Simulation summary

compound  space group  case  method  remark  density of states within about 0.4 eV of the Fermi energy [states/eV per atom]
Cr5P4  I4/m  -  PBEsol  -  0.609
Mn5Si3-type pentaniobium trisilicide  -  Rh incorporated on the Nb sublattice (8-fold site), 1 of 20 replaced  LDA  -  0.734
HfWMo2Si8  Cmmm  neutral vacancy on the Si sublattice (next to 2 Hf, 1 Mo, 9 Si and 2 W), periodic cell with 24 atoms  SOGGA  doubtful: a label or description may not fit the structure that was computed  0.379
Ba4PbSn3O12  Im-3m  Ge substituting for Sn, 1 in 6  PBEsol  -  0.261